Calculated properties

VAgAl2 [P4/mmm], neutral Ag-on-V antisite, 32-atom cell, from the pure elements by AM05 (remark: doubtful: it includes the strain energy of another functional's geometry) → defect formation enthalpy ΔHf 0.7 eV
NbMoCo4 [R-3m], neutral Mo vacancy, 36-atom cell, from the pure elements by PBEsol → defect formation enthalpy ΔHf 2.6 eV
As4Ga6NP [#8], v_Ga^{0} center (site 4 of 6), 36-atom cell, chemical potentials of the pure elements by HSE06 (remark: doubtful: it includes the strain energy of another functional's geometry) → defect formation enthalpy ΔHf 4.1 eV
As3Ca2La4N2 [#139], As_N^{0} center, 33-atom cell, chemical potentials of the pure elements by PBEsol → defect formation enthalpy ΔHf 2.8 eV
TaNbRu4Rh2 [Pmm2], neutral Ru vacancy (site 1 of 4), 32-atom cell, from the pure elements by r2SCAN → defect formation enthalpy ΔHf 2.6 eV
CaS8SrY4 [#160], O_i^{0} center, 28-atom cell, chemical potentials of the pure elements by OFR2 (remark: doubtful: it includes the strain energy of another functional's geometry) → defect formation enthalpy ΔHf -1.2 eV
Sb6Sc5Zr [#12], v_Sc^{0} center (site 3 of 3), 48-atom cell, chemical potentials of the pure elements by HSE06 (remark: doubtful: it includes the strain energy of another functional's geometry) → defect formation enthalpy ΔHf 3.0 eV
As4In7PSb2 [#160], v_As^{0} center (site 3 of 4), 42-atom cell, chemical potentials of the pure elements by MACE-MPA-0 (machine-learned potential) → defect formation enthalpy ΔHf 1.6 eV
Ge2Ni2PdRh [#99], Pd_Ge^{0} center (next to 4 Ni, 4 Pd and 1 Rh), 24-atom cell, chemical potentials of the pure elements by PBEsol → defect formation enthalpy ΔHf 3.1 eV
In4Ga2PAs5 [Pm], neutral In-on-Ga antisite (site 1 of 2), 24-atom cell, from the pure elements by r2SCAN+D3(BJ) → defect formation enthalpy ΔHf 0.1 eV
Cd2Mg3O7Zn2 [#8], v_Mg^{0} center (site 1 of 3), 42-atom cell, chemical potentials of the pure elements by HSE06 (remark: doubtful: it includes the strain energy of another functional's geometry) → defect formation enthalpy ΔHf 9.5 eV
AuInMg [#189], Mg_Au^{0} center (next to 3 In and 6 Mg), 27-atom cell, chemical potentials of the pure elements by r2SCAN → defect formation enthalpy ΔHf 1.2 eV
Si3C2Ge [Pmn21], neutral Si-on-Ge antisite, 24-atom cell, from the pure elements by r2SCAN-L (remark: doubtful: it includes the strain energy of another functional's geometry) → defect formation enthalpy ΔHf -0.2 eV
TlPdF3 [Pm-3m], neutral F interstitial, 40-atom cell, from the pure elements by SevenNet-0 (machine-learned potential) → defect formation enthalpy ΔHf -0.9 eV
Ag3AuBa8 [#166], v_Ba^{0} center (next to 3 Ag), 24-atom cell, chemical potentials of the pure elements by r2SCAN → defect formation enthalpy ΔHf 1.4 eV
Au2Ba4O8Sr [#139], v_Ba^{0} center, 60-atom cell, chemical potentials of the pure elements by PBEsol → defect formation enthalpy ΔHf 5.0 eV
Ba2PtCuSb2 [P-6m2], neutral Sb vacancy (next to 3 Cu), 24-atom cell, from the pure elements by HSE06 (remark: doubtful: it includes the strain energy of another functional's geometry) → defect formation enthalpy ΔHf 2.9 eV
Ba3Mg4Sr [#123], H_i^{0} center, 32-atom cell, chemical potentials of the pure elements by TM (remark: doubtful: it includes the strain energy of another functional's geometry) → defect formation enthalpy ΔHf -0.5 eV
Pt3S3Se7Sn2 [#156], Pt_i^{0} center, 45-atom cell, chemical potentials of the pure elements by mBEEF (remark: doubtful: it includes the strain energy of another functional's geometry) → defect formation enthalpy ΔHf 1.3 eV
SnSi6 [Cm], neutral Sn vacancy (site 1 of 2), 42-atom cell, Sn-rich by PBEsol (remark: doubtful) → defect formation enthalpy ΔHf 1.7 eV
PdAu [C2/m], neutral O interstitial, 36-atom cell, Pd-rich by MACE-MPA-0 (machine-learned potential) → defect formation enthalpy ΔHf 1.0 eV
GeSn [#8], v_Ge^{0} center (next to 1 Ge and 3 Sn), in the tin-rich limit, using a cell of 36 atoms by PBEsol → defect formation enthalpy ΔHf 1.5 eV
SrMgZn [P31m], neutral Mg vacancy, 27-atom cell, from the pure elements by r2SCAN → defect formation enthalpy ΔHf 0.8 eV
Al7Cu [#123], Cu_Al^{0} center (site 4 of 4), in the aluminum-rich limit, using a cell of 32 atoms by PBEsol (remark: doubtful) → defect formation enthalpy ΔHf -0.2 eV